Calculations on Mo-doped SnO2 (P42/mnm, 3.12% of Sn sites substituted, 8.6×10²⁰ cm⁻³) (regularly spaced neutral dopants, constrained to the pristine r2SCAN cell, no SO coupling) with LAK on r2SCAN geometries (remark: not checked against measurements) yield a calculated mean energy of the second-lowest majority-spin Mo d level in the gap (above the valence band edge) of 2.14 eV, a calculated bottom of the second-lowest majority-spin Mo d level in the gap (above the valence band edge) of 2.13 eV, a calculated top of the second-lowest majority-spin Mo d level in the gap (above the valence band edge) of 2.15 eV, a filling of the second-lowest majority-spin Mo d level in the gap of 98 % and a share on Mo of the second-lowest majority-spin Mo d level in the gap of 71 %.